{"compound": "Al(Me-amd)Cl adsorbed on Al/Cu-terminated η2-CuAl(001) (axes b < c < a)", "system": "Me-amd: N,N'-dimethylacetamidinate", "method": "rev-vdW-DF2", "d_Al–C of the adsorbed species [Å]": 2.51, "d_C–C of the adsorbed species [Å]": 1.52, "d_Al–Cl of the adsorbed species [Å]": 2.14}